| compound | case | functional | remark | result |
|---|---|---|---|---|
| monoclinic (P21/c) HfO2 with La on 12.5% of the cation sites and compensating vacancies on 3.12% of the O sites | clamped to the polar phase's (001) plane at 0% biaxial strain, in its own lowest orientation, one quasi-random Hf28La4O62 cell | r²SCAN+rVV10 | - | density (ρ) 9.591 g/cm³; effective frequency of the polar phonons 322 cm⁻¹ |
| substitutional O2 on the Se site in freestanding single-layer 1T-ZrSe2 | - | HSE06 | the same atoms are lower as another defect; such values missed their lab check | (0/2-) transition level above the valence band 0.72 eV; (0/2-) transition level below the conduction band 0.49 eV; ε(0/-2) vs. vacuum -5.46 eV |
| Mo(110) (clean surface) | ordered monolayer of the amine C12H27N (R-NH2 → RNH2*, R = dodecyl), molecular coverage 4.09 nm⁻², 2 per periodic cell | BEEF-vdW on rev-vdW-DF2 geometries | this kind of calculation missed its lab check; such changes were mostly too negative | WF shift vs. uncoated substrate -2.41 eV |
| amorphous InGaZnO4 of low density (5.24 g/cm³) | In atom (neighbours O at 2.09, 2.12, 2.13, 2.16 and 2.26 Å; nearest metal In at 3.16 Å; 4.21 Å from the defect) at an O vacancy (charge +1; the missing O was bonded to 2 Ga and 1 Zn; nearest metals Ga at 1.8 Å, Ga at 1.8 Å, Zn at 2.2 Å, Ga at 3.2 Å and In at 3.4 Å) | LAK on r²SCAN geometries | not checked against measurements; a learned potential made the glass; the isotropic part lacks core polarization; this form is never the stable one in HSE06 | isotropic part of the ¹¹⁵In hyperfine tensor 90.0 MHz; ¹¹⁵In hyperfine coupling tensor principal component (smallest in magnitude) 86.0 MHz; ¹¹⁵In HFCC (intermediate-magnitude principal component) 86.0 MHz; principal value of A(¹¹⁵In) with the largest magnitude 98.0 MHz |
| gaseous RuCl4 | - | ωB97X-D3(BJ) | a ground state's spin is unsure | permanent dipole moment 0.01 D |
| amorphous In-Ga-Zn oxide (In:Ga:Zn = 1:4:1) | Zn atom (bonded to 5 O; to 4 O without the defect; 3.94 Å from the defect) at an O vacancy holding two H (charge +2; as one H on metal and a hydroxyl; the missing O was bonded to 1 In and 2 Ga; nearest metals Ga at 1.6 Å, Ga at 2.0 Å, In at 2.6 Å, Ga at 3.2 Å and Ga at 3.3 Å) | HSE06 on r²SCAN geometries | such values missed their lab check; a learned potential made the glass | ⁶⁷Zn quadrupolar coupling constant C_Q -22.1 MHz |
| gaseous SiH3O | name: siloxy radical | B2GP-PLYP-D3(BJ)//ωB97X-D3(BJ) | - | adiabatic electron affinity Eea 3.20 eV |
| Mn solute at the Σ9(221)[1-10] STGB in fcc Cu | Γ = 1/0.77 atoms/nm² | PBEsol | only its sign in r2SCAN was checked against measurements | change in ideal work of separation per segregant atom, Rice-Wang thermodynamic model, segregant remaining at its as-fractured site (negative if embrittling) 0.13 eV |
| a 3-atom Ru cluster on 4H-SiC(0001), with one H on each top Si atom | lowest form found, including any reaction with the surface | r²SCAN+rVV10 | this method missed its lab check; it reacts with the surface, and a lower structure may well be missing | per-atom dissociation energy of the supported cluster into isolated adatoms 1.22 eV; formation energy per metal atom (reference: bulk metal) 2.38 eV; Eb = (E_slab + n E_atom − E_cluster/slab)/n 4.29 eV |
| amorphous multicomponent oxide with In, Ga and Zn cations in a mole ratio of 1:1:2 | In atom (with a share of the trapped electrons; neighbours O at 2.16, 2.19 and 2.20 Å; nearest metal Zn at 2.75 Å; 3.31 Å from the defect) at interstitial H (charge -1; as a hydroxyl; nearest metals Zn at 2.4 Å, Zn at 2.5 Å, Zn at 2.6 Å, In at 2.8 Å and Zn at 3.1 Å) | HSE06 ΔSCF on r²SCAN geometries | not checked against measurements; a learned potential made the glass; it may ionize in a larger cell; metals trap two of the electrons, and in HSE06 such forms are almost never as stable as charge +1; without the cell's charged background, about 0.2 eV higher per unit of positive charge | indium 3d core-level binding energy minus its mean value in the film without defects -1.14 eV |
| amorphous Al2O3 with 7.2×10¹⁴ OH/cm² | reaction [C4H9O3P]H* + MoO2Cl2 → [C4H9O3P]MoOCl2(OH)* at a full inhibitor layer of butylphosphonic acid (bound by BuPO3H2 + OH* → PC4H10O3* + H2O; 5.4 per nm²), 10 Pa gas pressure, 1.11 nm² cell | transition-state theory on rev-vdW-DF2//r²SCAN+rVV10 | not checked against measurements; an unconfirmed saddle; one patch of a glass that a learned potential made; the reference layer relaxed to a lower form; the slab has a lower form; with estimated vibrations | Arrhenius Ea of the reaction from the adsorbed state at 400 °C 1.28 eV; log k (base 10, k in s⁻¹) for the surface reaction from the adsorbed state at 400 °C 2.8; log10 of the backward rate constant (s⁻¹) at 400 °C 7.0; log10(forward TOF / s⁻¹) at 400 °C, without the back reaction -8.2 |
| the reaction CH3CHC(O)CHCCHC* + O* → CH2CHC(O)CHCCHC* + OH* on Ru(0001) | - | harmonic transition-state theory on RPBE//rev-vdW-DF2 | - | log10 of the forward rate constant in s⁻¹ at 200 °C, per site at unit coverages -1.2; log10 of the forward rate constant in s⁻¹ at 300 °C, per site at unit coverages 1.3; log10 of the forward rate constant in s⁻¹ at 400 °C, per site at unit coverages 3.0; log₁₀(k_−1/s⁻¹), reverse step, per site with θ = 1 for each reacting adsorbate, T = 300 °C 3.6 |
| (111)Si/SiO2 structure | Si atom (bonded to 3 O at 1.62 to 1.64 Å and 1 Si at 2.38 Å; 1.4 Å from the defect's centre; 3.7 Å into the amorphous SiO2 from the interface) at an O vacancy (charge 0; 5.1 Å into the amorphous SiO2 from the interface) in a stack | r²SCAN ΔSCF on HSE06 geometries | atoms' shifts narrowly missed their lab check; one small model of the interface; the frozen core made Si's shifts 12% too large in test molecules; includes this model's interface dipole | Si 2p binding energy shift with respect to the average in the interior of defect-free silicon 3.14 eV |
| short-circuited thin-film capacitor of (001)-oriented P4mm BaTiO3 contacted by the RuO2 planes of two SrRuO3(001) electrodes | 17 cation planes thick, ending in BaO, cubic perovskite SrRuO3 strained to fit the film, abrupt single-domain model, with La in place of all the outermost cations at its top interface, polarized away from the top interface | LDA on r²SCAN+rVV10 geometries | not checked against measurements; sensitive to spin; a band edge is near the Fermi level in r2SCAN+rVV10, so carriers may spill into the film; sensitive to spin in the reference capacitor | change in the top electron barrier on going from the stoichiometric to the off-stoichiometric interface -0.57 eV |
| otherwise H-terminated Si(001)-(2×1) | reaction Cl* + H* → HCl(g) (recombinative desorption; both atoms leave one Si atom) with both atoms from the first of two neighbouring top atoms that aren't dimerised (SiH-Cl and SiH-H), periodic surface cell, 2.36 nm² | transition-state theory on HSE06-D3(BJ)//r²SCAN+rVV10 | r2SCAN+rVV10 missed its lab check on barriers | log10(k/s⁻¹) at 400 °C -5.7; log10(k/s⁻¹) at 600 °C -1.2; log10(k/s⁻¹) at 800 °C 1.6; log10(k/s⁻¹) at 1000 °C 3.6 |
| bond-breaking step that turns adsorbed Ti(NH2)F3 into adsorbed Ti(NH2)F2 plus fluorine adatom on N/Ti-terminated TiN(100) | - | harmonic transition-state theory on RPBE//rev-vdW-DF2 | - | 200 °C forward rate constant, log10(k/s⁻¹) -5.3; 300 °C forward rate constant, log10(k/s⁻¹) -2.0; 400 °C forward rate constant, log10(k/s⁻¹) 0.3; log₁₀(k_−1/s⁻¹), reverse step, per site with θ = 1 for each reacting adsorbate, T = 300 °C 6.3 |